Compound  Symmetry  Case  Method  Remark  Workfunction [eV]
(11-20)-oriented CuAcTeO$_{6}$ surface  P312, #149  7.8 Å thick layer  HSE06 hybrid DFT  doubtful  6.28
(1 1 0)-oriented La$_{2}$AsTe surface  P4/mmm, #123  6.3 Å thick layer  r2SCAN meta-GGA  -  2.95
(1 0 0)-oriented Al$_{2}$Pt$_{2}$Ba surface  P4/nmm, #129  11.1 Å thick layer  rev-vdW-DF2  -  3.52
(1 1 0)-oriented Cu$_{4}$Ni$_{5}$Co surface  P4/mmm, #123  7.0 Å thick layer  WC  -  4.61
La3AuZn2  -  (110) film, about 8 Å thick, with Hg for the outermost Au  r2SCAN meta-GGA  -  3.28
CaCu9Cd2  -  (100) film, about 8 Å thick  DFT (PBEsol)  -  4.50
LaRuSi2  P21/m  (010) surface, 10.2 Å film  rVV10  -  3.80
(10-10)-oriented Pt$_{5}$Fe surface  P-62m, #189  8.2 Å thick layer  HSE06 hybrid DFT  -  5.09